{"formula": "bare α-Al2O3(0001)", "case": "reaction SiH2(NHtBu)2 → SiH2(NHtBu)* + NHtBu* (dissociative adsorption), calculated in a cell of 1.37 square nanometers", "xc": "HSE06-D3(BJ)//r2SCAN+rVV10", "remark": "r2SCAN+rVV10 missed its lab check on barriers", "activation energy from the adsorbed state [eV]": 0.73, "transition state energy ETS referenced to the non-interacting reactants [eV]": -2.76}
{"formula": "gas-phase formation of WH₂(O)₂ and HCl from WH(O)₂Cl and H₂ by protonolysis", "xc": "ωB97M-V//ωB97X-D3(BJ)", "Eckart κ(T) for the highest transition state at T = 100 °C": 0.87, "Eckart κ(T) for the highest transition state at T = 200 °C": 0.88, "Eckart κ(T) for the highest transition state at T = 300 °C": 0.89, "Eckart κ(T) for the highest transition state at T = 400 °C": 0.90}